Computed values

| Formula | Symmetry | Case | Functional | Remark | Result |
|---|---|---|---|---|---|
| interstitial hydrogen near the interface between amorphous Al₂O₃ and the underlying amorphous InGaZn₄O₇ | - | 0.8 Å from interface 1 in a-Al₂O₃, bonded to 1 O for q = +1 and to 1 Ga for q = -1 | TASK | one site in one model; includes a wider rearrangement of the stack; the same calculation in HSE06 missed its lab check | transition level above valence band of amorphous InGaZn4O7 (+1/-1) 2.16 eV |
| unsupported (001) nanosheet comprising 6 cationic layers of m-HfO₂ (P21/c) | - | biaxially strained by +1.5%, no adsorbates | LDA on r2SCAN+rVV10 geometries | not checked against measurements | surface energy (mean of both faces, relative to the equally strained crystal) 2.00 J/m²; energy relative to the bulk monoclinic (P21/c) phase without strain 604.9 meV per cation; energy of the equally strained crystal that it was cut from relative to the bulk monoclinic (P21/c) phase without strain 39.7 meV per cation; magnitude of the difference between its faces' vacuum levels 0.00 eV |
| gaseous OsOF⁻ | - | singlet, anion of: fluorooxoosmium | ωB97X-D3(BJ) | - | Os-O distance 1.667 Å; Os-F distance 1.883 Å; F-Os-O angle 180 degrees |
| the reaction SiBrCH3* → SiCH3* + Br* on Si-terminated C54-TiSi2(111) | - | - | harmonic transition-state theory on r2SCAN+rVV10//rev-vdW-DF2 | the same calculation in rev-vdW-DF2 missed its lab check on barriers | log10 of the forward rate constant in s⁻¹ (200 °C) 8.7; log10 of the forward rate constant in s⁻¹ (300 °C) 9.4; log10 of the forward rate constant in s⁻¹ (400 °C) 10.0; log10 of the backward rate constant in s⁻¹ (300 °C, per site at unit coverages) 9.6 |
| transition state of the gas-phase reaction Ru(EtCp)(dmpd) + Si(OH)4 → Ru(OSi(OH)3)(dmpd) + EtCpH | - | singlet path; second reactant: a molecular model of a silanol, in a model with no Si-H; surface modeled: silica; EtCpH: 1-ethylcyclopentadiene, dmpd: 2,4-dimethylpentadienyl | ωB97X-D3(BJ) | - | H-C distance (forming bond) 1.34 Å; H-C Mayer bond order (forming bond) 0.55 |
| amorphous InGaZnO₄ (a-InGaZnO₄) | - | O atom (bonded to 2 Ga and 1 Zn; 2.48 Å from the defect) at an O vacancy (charge +2; the missing O was bonded to 2 Ga and 1 Zn; nearest metals Ga at 1.6 Å, Zn at 1.9 Å, Zn at 2.5 Å, Ga at 2.8 Å and Zn at 3.1 Å) | r²SCAN | not checked against measurements; a learned potential made the glass; includes a lasting rearrangement of the glass; without the cell's charged background, about 0.2 eV higher per unit of positive charge; with the core hole its sign may differ | initial-state O 1s binding-energy shift (relative to its element's mean in the defect-free film) 0.29 eV; initial-state O 1s binding-energy shift (relative to the same atom without the defect) 0.22 eV |
| MgO | Fm-3m | interstitial Ti | G0W0@r2SCAN + r2SCAN relaxation energies | a lower state may be missing; less sure for a partly filled d or f shell; an unsure finite-size correction; the host's gap may be too narrow; not converged with the cell's size; not checked against measurements | transition level above valence band (+3/+2) 5.10 eV |
| methyl-functionalized amorphous SiO₂ (model of SiOCH) with 2.8 Si-CH₃/nm² and 1.4 OH/nm² | - | MoO2Cl2 adsorbed on a full inhibitor layer of trimethoxy(propyl)silane (bound by Si(nPr)(OMe)3 + H* → SiC5H13O2* + CH4O; 0.7 per nm²), 1.45 nm² of surface per supercell | r2SCAN+rVV10 | not checked against measurements; one patch of a glass that a learned potential made; the slab may have a lower form | molecular adsorption energy (negative if bound) -0.58 eV |
| Pca2₁ Hf₀.₅Zr₀.₅O₂ with 6.25% Yb on cation sites, compensated by vacancies on 1.56% of O sites | - | zero external stress, single Hf₁₅Zr₁₅Yb₂O₆₃ SQS cell, concerted ferroelectric switching via tetragonal geometry | r2SCAN+rVV10 | 4f levels left out | volume per cation site (at the transition state) 33.72 Å³; calculated band gap (at the transition state) 4.24 eV |
| gas-phase reaction Si(allyl)(NMe2)3 → Si(NMe2)3 + allyl | - | - | PBE0-D3(BJ) | not checked against measurements | bond dissociation enthalpy at 298 K 299.7 kJ/mol; reaction entropy at 298 K and 1 bar 196 J/(mol K) |
| layered hexagonal AlN (layers constrained to be planar) with 8.33% of all cations replaced by Y, exclusively in alternate basal planes | - | σ = 0, Al₄₄Y₄N₄₈ supercell | PBEsol | not checked against measurements | energy relative to the wurtzite phase 210.0 meV per formula unit |
| tetragonal (P42/nmc) ZrO2 with Gd on 6.25% of the cation sites and compensating vacancies on 1.56% of the O sites | - | clamped to the polar phase's (111) plane at +3% biaxial strain, in its own lowest orientation, one quasi-random Zr30Gd2O63 cell | HSE06 on r2SCAN+rVV10 geometries | not checked against measurements; the tetragonal cell is distorted, and is tetragonal only on average; 4f levels left out | calculated band gap (counting any defect levels) 5.53 eV |
| one Ti atom on free-standing monolayer 1H-TaS2 with two S vacancies, one in each face and as close as they can be | - | - | rev-vdW-DF2 | the same calculation in r2SCAN+rVV10 missed its lab check | binding energy (at its deepest site, against the free atom, positive if bound) 6.12 eV; energy relative to the free atom (at the transition state for passing through) -3.29 eV; energy relative to bulk Ti (at its deepest site) -0.73 eV; energy relative to bulk Ti (at the transition state for passing through) 2.09 eV; energy relative to an adatom on the pristine sheet (at its deepest site) 0.47 eV; energy relative to an adatom on the pristine sheet (at the transition state for passing through) 3.29 eV |
| decomposition of adsorbed Mo(CO)₂(NO) to adsorbed Mo(CO)₂ and adsorbed NO on the Mo(111) surface | - | - | harmonic transition-state theory on rev-vdW-DF2 | this method missed its lab check on barriers | log10 of the forward rate constant in s⁻¹ (200 °C) 9.1; log10 of the forward rate constant in s⁻¹ (300 °C) 9.8; log10 of the forward rate constant in s⁻¹ (400 °C) 10.3; log10 of the backward rate constant in s⁻¹ (300 °C, per site at unit coverages) 10.3 |
| elementary step CH₃NH₂* + * → CH₃* + NH₂* on Si-terminated NiSi₂(111) | - | - | rev-vdW-DF2 | not checked against measurements | reaction energy (each species adsorbed separately) -0.97 eV |
| electron-induced loss of a singly charged chlorine cation from gas-phase CoCl₂(OH₂) leaving neutral CoCl(OH₂) and 2 free electrons | - | - | CCSD(T)//ωB97X-D3(BJ) | not checked against measurements | thermochemical threshold energy at 0 K 16.70 eV |
| gas-phase reaction Ti(OH)(OMe)3 → Ti(OMe)3 + OH | - | - | a collision-limit estimate on ωB97M-V//PBE0-D3(BJ) | not checked against measurements | log10 of an upper bound on the high-pressure rate constant in s⁻¹ (200 °C) -27.6; log10 of an upper bound on the high-pressure rate constant in s⁻¹ (300 °C) -19.4; log10 of an upper bound on the high-pressure rate constant in s⁻¹ (400 °C) -13.7 |
| CF2O adsorbed on Ir(111) | - | - | r2SCAN+rVV10//rev-vdW-DF2 | the same calculation in rev-vdW-DF2 missed its lab check on binding energies | harmonic free energy of adsorption at 10 Pa (200 °C) 0.53 eV; harmonic free energy of adsorption at 10 Pa (300 °C) 0.80 eV; harmonic free energy of adsorption at 10 Pa (400 °C) 1.06 eV |
| amorphous phase of In-Ga-Zn-O with 1:1:4 cation stoichiometry | - | Zn atom (bonded to 4 O; 2.73 Å from the defect) at interstitial H (charge -1; as H on metal; nearest metals In at 1.8 Å, Ga at 2.4 Å, Zn at 2.6 Å, Zn at 2.7 Å and Ga at 3.3 Å) | HSE06 on r2SCAN geometries | such values missed their lab check; a learned potential made the glass; usually not the lowest form at this charge | quadrupole coupling C_Q of ⁶⁷Zn 28.4 MHz |
| Lu + Os system (two neutral atoms in free space) | - | lowest electronic state found, relative to the separated-atom limit | scalar-relativistic ωB97M-V | not checked against measurements; lacks spin-orbit coupling, which matters here | interaction energy (1.1 Å apart) 155.2 eV; interaction energy (1.2 Å apart) 92.92 eV; interaction energy (1.3 Å apart) 55.11 eV; interaction energy (1.4 Å apart) 31.91 eV; interaction energy (1.5 Å apart) 17.75 eV; interaction energy (1.6 Å apart) 9.256 eV |
| unimolecular decomposition of SnH₃(NCO)(g) to SnH₂(NCO)(g) and H(g) | - | - | B2GP-PLYP-D3(BJ)//ωB97X-D3(BJ) | not checked against measurements | bond dissociation energy at 0 K 3.08 eV |
| 4H-silicon carbide | - | nearest-neighbor Vac_Si–Cl_C pair, 4H polytype, charge 0, spin 1/2, on the hexagonal site of C and the quasi-cubic site of Si, about C1 symmetry, nucleus: Si with 4 C at 1.84 to 1.90 Å, 1.84 Å from the atom with the most spin, the higher in isotropic coupling's size of 2 such | DD-PBE0 on HSE06 geometries | the isotropic part lacks core polarization | isotropic ²⁹Si hyperfine coupling a 25.3 MHz; axial ²⁹Si hyperfine coupling b (A∥ = a + 2b) 0.36 MHz |
| dissociative electron capture by gaseous LaO(OH) to give La(OH)⁻ and atomic oxygen | - | - | ωB97M-V//ωB97X-D3(BJ) | not checked against measurements | thermochemical threshold energy at 0 K 6.78 eV |
| the gas-phase protolysis TaI5 + CH3OH → Ta(CH3O)I4 + HI | - | - | PBE0-D3(BJ)//ωB97X-D3(BJ) | the same calculation in ωB97M-V missed its lab check on transition metals' reaction enthalpies | reaction enthalpy at 298 K -46.2 kJ/mol |